Crystal  Symmetry  System  Functional  Remark  Work function [eV]
TaWReS6  -  As substituting for S (next to 1 Re and 2 W) in a sheet, 1 in 30  PBEsol  -  5.71
(101) Sc2Ge surface  P4/nmm  10.6 Å film  PBEsol  -  2.69
(001) Sc2NO surface  C2/c  8.9 Å film  WC  -  1.26
SbTeBr  P3m1  two-dimensional structure, 5 layers  HSE06+D3(BJ)  doubtful  6.77